1. HfSi2P4 (space group R3m, no. 160): r²SCAN mass per unit volume 4.06 g/cm^3, E_coh 4.63 eV atom⁻¹
2. Y3Al4Si5 (space group R-3m, no. 166): r²SCAN mass per unit volume 3.41 g/cm^3, formation energy ΔE_cp relative to the most competing phases 27 meV/atom, E_coh 4.65 eV atom⁻¹, N(E_F) 0.19 per eV per atom
3. LiCuI2 (space group I-42d, no. 122), (111) surface: r2SCAN+rVV10 surface formation energy 0.28 J/m²
4. AcO (space group P-3m1, no. 164), (0001) surface: r2SCAN+rVV10 surface formation energy 0.40 J/m²